low-density amorphous InGaZnO4 (4.75 g/cm³), Ga atom (bonded to 4 O; 3.65 Å from the defect) at an O vacancy (charge 0; the missing O was bonded to 1 Ga and 2 Zn; nearest metals Ga at 1.5 Å, Zn at 1.7 Å, Zn at 2.8 Å, In at 3.1 Å and Ga at 3.6 Å)
functional: r2SCAN
remark: such values missed their lab check; a learned potential made the glass
⁷¹Ga NMR quadrupolar coupling parameter C_Q: 20.1 MHz
EFG tensor asymmetry: 0.72